(110) Fr2TlRhF6 surface [Fm-3m], film 13.1 angstroms in thickness | GGA-PBEsol | surface energy 0.26 J m⁻²